DFT results

DFT-LDA run on Ba2In5Al3 (P-4m2) finished: average DOS within approximately ±0.4 eV of the Fermi level = 0.306 states/eV per atom
r2SCAN meta-GGA run on rhombohedral Mg9LaY2 (No. 166), substitutional Ba impurity at the La site, 1 out of 4 finished: cell length a = 6.098 Å, unit cell dimension c = 29.61 Å, average distance from the impurity site to the 20 nearest atoms = 3.903 Å, relative change in mean atomic volume = 1.252 %
SCAN run on orthorhombic Pt5Zn3 (No. 65), substitutional Hg impurity at the Zn site (next to 8 Pt and 4 Zn), 16.7% Hg substitution finished: average DOS within approximately ±0.4 eV of the Fermi level = 0.503 states/eV per atom
vdW-DF3-opt2 run on orthorhombic LaCuHf2N4 (No. 63) finished: calculated energy band gap = 0.32 eV
DFT (PBEsol) run on triclinic Ti4Ir3 (No. 2), (001) surface, thickness t = 11.7 Å finished: average DOS within approximately ±0.2 eV of the Fermi level = 0.848 states/eV per atom
WC run on tetragonal Mg2ZrTi (No. 99), (110) surface, thickness t = 10.5 Å finished: average DOS within approximately ±0.2 eV of the Fermi level = 1.191 states/eV per atom
DFT-LDA run on tetragonal Ti5Ni3 (No. 123), (110) surface, thickness t = 6.3 Å finished: work function = 3.88 eV
DFT (PBEsol) run on tetragonal Fe2NiAs (No. 139) finished: E_f = -0.09 eV/atom
DFT-LDA run on hexagonal BaNi2Ge (No. 194), (10-10) surface, thickness t = 3.6 Å (remark: doubtful) finished: average DOS within approximately ±0.2 eV of the Fermi level = 1.254 states/eV per atom
PBEsol+U run on Ba2CuWO6 (I4/mmm), neutral F interstitial, 30-atom cell finished: M_tot per cell = 2 μB, largest on-site spin moment = 0.557 μB
PET-OMat-S (machine-learned potential) run on orthorhombic Ti3Ir2Si3 (No. 63), neutral Si vacancy (next to 2 Ir and 7 Ti), supercell size: 48 atoms, reference: pure elements finished: ΔEf = 3.79 eV
PET-OMat-S (machine-learned potential) run on orthorhombic SrCa2Ir (No. 63), neutral Ir vacancy, supercell size: 24 atoms, reference: pure elements finished: ΔEf = 1.10 eV
PBEsol+SOC run on Ti6PtSn (Pm-3), Au substituting for Pt, 1 in 4 finished: average DOS within approximately ±0.4 eV of the Fermi level = 1.187 states/eV per atom
B1WC run on monoclinic Mg4TiSiO8 (No. 12), neutral O vacancy (next to 3 Mg and 1 Ti), calculated in a cell of 28 atoms finished: calculated maximum bandgap in the neighbourhood of the Fermi energy = 2.552 eV, calculated occupied-unoccupied gap = 1.106 eV
HSE12s run on Ta2Rh3 (Fdd2), (010) surface, 9.8 Å film finished: work function = 4.53 eV
HSE06 hybrid DFT run on TiIr7 (Fm-3m) finished: average DOS within approximately ±0.4 eV of the Fermi level = 0.531 states/eV per atom
r2SCAN+SOC run on tetragonal Ti2NbCN2 (No. 107) finished: calculated energy band gap = 0.00 eV
r2SCAN+SOC run on PdBiTe (P213) (remark: doubtful: it includes the strain energy of another functional's geometry) finished: E_f = -0.31 eV/atom
r2SCAN meta-GGA run on monoclinic Ag5Al7 (No. 10), neutral Ag-on-Al antisite (next to 2 Ag and 10 Al), aluminum-rich, 24 atoms/cell (remark: doubtful) finished: ΔEf = -0.01 eV
HSE06+D3(BJ) run on trigonal HfNbTe4 (No. 164), neutral Nb vacancy, calculated in a cell of 24 atoms finished: average DOS within approximately ±0.4 eV of the Fermi level = 0.360 states/eV per atom
DFT-LDA run on Rh5Zn, (101) film, about 10 Å thick ({331} on the underlying cubic axes), with Co for the outermost Rh finished: work function = 4.46 eV
HSE06 hybrid DFT run on chalcopyrite cadmium germanium diarsenide, substitutional Fe impurity at the Cd site, 1 out of 8 (remark: doubtful: it includes the strain energy of another functional's geometry) finished: substitution energy E_sub = 0.26 eV
PET-OMat-S (machine-learned potential) run on rhombohedral K2SrSnCl6 (No. 146), neutral Li interstitial defect, supercell size: 30 atoms, reference: pure elements finished: ΔEf = -0.23 eV
DFT-LDA run on trigonal RuCu3Al6 (No. 156), substitutional In impurity at the Al site (site 1 of 6), 1 out of 18 finished: average DOS within approximately ±0.4 eV of the Fermi level = 0.217 states/eV per atom
PET-OMat-S (machine-learned potential) run on cubic Hf2Ru6C (No. 225) finished: E_f = -0.36 eV/atom
r2SCAN meta-GGA run on orthorhombic CuSbSe (No. 31), (100) surface, thickness t = 5.7 Å finished: E_surf = 0.37 J m⁻²
PET-OMat-S (machine-learned potential) run on rhombohedral Cd3ZnS4 (No. 160), (11-20) surface, thickness t = 4.0 Å finished: E_surf = 0.27 J m⁻²
DFT (PBEsol) run on tetragonal Al4PAs2Sb (No. 121), (100) surface, thickness t = 5.7 Å finished: ionization energy = 5.39 eV
DFT (PBEsol) run on trigonal FeCo2 (No. 164), substitutional Cu impurity at the Fe site, 1 out of 12 finished: substitution energy E_sub = 0.45 eV
r2SCAN+D3(BJ) run on Pt5Se6Te4 (P-3m1) finished: average DOS within approximately ±0.4 eV of the Fermi level = 0.317 states/eV per atom
DFT (PBEsol) run on monoclinic LuAlC (No. 11) finished: B0 = 113 GPa
r2SCAN+SOC run on triclinic Ta3W2Mo2 (No. 2), (010) surface, thickness t = 11.9 Å (remark: doubtful: a label or description may not fit the structure that was computed) finished: work function = 4.41 eV